Simulation summary

Calculations on Mg₆Y₂Zr(10-10) surface in P6/mmm, No. 191 (film thickness 7.7 Å) with HSE12s yield a density of states within about 0.2 eV of the Fermi energy of 1.053 states/eV per atom. Calculations on CuNi₃Sn₂Sb(010) surface in Cm, No. 8 (film thickness 9.9 Å) with r²SCAN yield a density of states within about 0.2 eV of the Fermi energy of 0.612 states/eV per atom. With PBEsol, we obtain for InNiO₃(001) surface in Pnma, No. 62 (film thickness 10.2 Å) a density of states within about 0.2 eV of the Fermi energy of 0.313 states/eV per atom, a spin polarization near the Fermi level of -16.42 % and a highest spin magnetic moment among all atomic sites of 0.630 μ_B. With PBEsol, we obtain for the (100) surface of RhAg2F8 in C2/m (4.8 Å film) a density of states within about 0.2 eV of the Fermi energy of 0.756 states/eV per atom, a spin polarization near the Fermi level of -55.47 % and a highest spin magnetic moment among all atomic sites of 0.951 μ_B.